At the PBEsol level, Cu2In2La(3 1 0) surface (space group C2/m) shows a surface energy per unit area of 0.92 J m-2. At the r²SCAN+rVV10 level, C8F4N2(0 0 1) surface (space group P2_12_12_1) shows a surface energy per unit area of 0.14 J m-2. According to r2SCAN, α-bismuth tantalate(1 1 1) surface has a surface energy per unit area of 0.93 J m-2. At the r2SCAN level, the (2 1 0) facet of tricopper arsenide (Cu3As) (space group Pm-3m) shows a surface energy per unit area of 0.84 J m-2.